First-principles data

Hg4SeS3 (space group P-43m) / AM05 / formation energy per atom: -0.25 eV/atom
Cd3Ga2GeO8 (space group Cm) / DFT (PBE) / formation energy per atom: -1.37 eV/atom
ordered Sn0.5625Si0.4375 (space group Cm, No. 8) / r2SCAN meta-GGA / formation energy per atom: 0.15 eV/atom
ordered SnS0.5Se0.5 (space group Pmc21, No. 26) / PET-OMat-S (machine-learned potential) (remark: doubtful: it includes the strain energy of another functional's geometry) / formation energy per atom: -0.44 eV/atom
SiO2 (space group P6222) / WC (remark: doubtful: it includes the strain energy of another functional's geometry) / formation energy per atom: -2.82 eV/atom; vs experimental value: SiO2 (phase not stated): formation enthalpy = -910.9 kJ/mol (298.15 K, solid)
W2Mo3S3Se7 (space group Cm), sheet, 1 layer / PET-OMAD-S+D3(BJ) (machine-learned potential) / formation energy per atom: -0.62 eV/atom
MgGeO3 (space group C2/m, No. 12) / DFT-LDA (remark: doubtful: it includes the strain energy of another functional's geometry) / formation energy per atom: -2.26 eV/atom; vs experimental value: MgGeO3 (phase not stated): formation enthalpy = -1208.3 kJ/mol (298 K)
Ta3SiGe5 (space group C2, No. 5) / DFT (PBEsol) / formation energy per atom: -0.35 eV/atom
NaBa2O6Cl (space group Fm-3m, No. 225) / MACE-MPA-0 (machine-learned potential) / formation energy per atom: -1.16 eV/atom
HfSSe (space group P3m1, No. 156), two-dimensional structure, 1 layer / DFT-LDA / formation energy per atom: -1.47 eV/atom
ordered AlP0.25As0.75 (space group Cm, No. 8) / PET-MAD-S 1.6 (machine-learned potential) / formation energy per atom: -0.64 eV/atom
CdCu2 (space group I4/mmm) / PET-MAD-S 1.6 (machine-learned potential) / formation energy per atom: 0.05 eV/atom; vs experimental value: CdCu2 (MgZn2 type (C14), P63/mmc): formation enthalpy = -6.4 kJ/mol (298 K)